RPBE ΔSCF on r²SCAN+rVV10 geometries predicts that a surface Ir atom (bonded to 9 Ir, and to C of the adsorbate; 0.1 Å above the adsorbate-free surface's top heavy atom) beside reacted AlHMe2 (split into CH3Al (on Ir), H (on Ir) and CH3 (on Ir)) on Ir(111) (clean surface) (adsorption density 0.98 nm⁻²) (remark: its lab check passed, but had no case like this; other products may be lower) has a BE(Ir 4f7/2) relative to the Fermi edge with single-line experimental calibration of 60.51 eV and an Ir 4f7/2 CLS relative to the substrate component of -0.30 eV.